Calculated properties

Crystal; Case; Method; Remark; Result
gas-phase dissociation PMe2(SiMe3) → PMe(SiMe3) + CH3; -; B2GP-PLYP-D3(BJ)//ωB97X-D3(BJ); not checked against measurements; dissociation energy at 0 K 2.96 eV
wurtzite GaN with Ca on 16.7% of the cation sites and Si on 16.7% of the cation sites; (0001) film at 0% biaxial strain, one quasi-random Ga32Ca8Si8N48 cell; r²SCAN+rVV10; -; "mean net Bader charge of Ga 1.64 e; mean net Bader charge of Ca 1.45 e; mean net Bader charge of Si 3.12 e; mean net Bader charge of N -1.86 e"
near-interface carbon interstitial in SiO2/4H-SiC(1-100); 1.2 Å into the amorphous SiO2 from interface 2, bonded to 1 C + 3 Si at charge +2, bonded to 4 Si at charge -2; DFT-HSE06; "one site in one model; the defect moves or rebonds away from this site"; "total spin magnetisation in charge state -2 0.00 μB; nearest-neighbor distance of the C atom, to Si, charge state -2 1.842 Å; atomic charge of C in the intrinsic atomic orbital basis, charge state -2 -1.10 e"
otherwise clean (110)-oriented InSb surface; reaction H* + H* → H2(g) (recombinative desorption) at two top atoms that face each other across a trough (In-H and Sb-H), 1.80 nm² cell; RPBE//r²SCAN+rVV10; r2SCAN+rVV10 missed its lab check on barriers; "activation energy 0.50 eV; reverse barrier height with respect to the products in their adsorbed state 1.31 eV"
Ge-Ge bond cleavage by F⁻ in the germanium cluster model GeH2(GeH3)-GeH3 in water; no further explicit waters, etchant at 1 mol/L, direct path with no adduct; DLPNO-CCSD(T)/CBS//B3LYP-D4 plus ωB97M-V/SMD solvation; "this method missed its lab check; with so few waters the separated reactants lie too high, so the etchant seems too reactive"; "Gibbs free energy of the reactant complex relative to the separated reactants at 25 °C 17.3 kJ mol⁻¹; relative free energy of the product complex (PC) at 25 °C, with the sum of the isolated reactants set to zero 60.3 kJ mol⁻¹"
(10-10) face of beta-Si3N4 carrying 4.5 NH2 and 4.5 NH groups per square nanometer; "etch step (*N)2SiF2 + HF(g) → (*N)SiF3 + *NH (HF breaking the Si-N back bond, with a neighbouring group of the surface as the proton's relay; once the site has reacted with 1 HF), 1.32 nm² cell"; RPBE//r²SCAN+rVV10; not checked against measurements; "ΔE_ads prior to reaction (< 0 when bound) -0.56 eV; relative energy of the product (separated reactants = 0) -0.66 eV"
orthorhombic Pmc2₁ MgZnO2 with W at 1.3×10²¹ cm⁻³ on 6.25% of Mg sites; ordered alloy, periodic array of neutral dopants, at the undoped r2SCAN lattice, site symmetry m, no spin-orbit coupling; HSE06 on r²SCAN geometries; "not checked against measurements; another form is close in energy, and other methods may prefer it"; "calculated VBM-referenced mean energy of the in-gap impurity band (IB) for minority spin 3.36 eV; calculated lowest energy of the in-gap impurity band in the minority-spin channel with respect to the valence band edge 3.01 eV; calculated top of the minority-spin in-gap impurity band relative to the VBM 3.44 eV; in-gap impurity band (IB) occupancy for minority spin 100 %; W-projected weight of the in-gap impurity band (minority spin) 27 %; contribution of the atoms neighboring W to the minority-spin in-gap impurity band 16 %"
silver diffusion along the Σ=5 (001) twist boundary of face-centred cubic Cu; -; RPBE; the same calculation in r2SCAN missed its lab check; E_seg relative to the most stable bulk Cu site (negative = bound) -0.44 eV